Computed values

| formula | symmetry | method | result |
|---|---|---|---|
| MgZr2Ag | P4mm | DFT-r2SCAN | magnetic moment 0.00 μB per atom |
| GdNiGa3 | I4mm | DFT-r2SCAN | shear modulus 47 GPa; Young's modulus 122 GPa |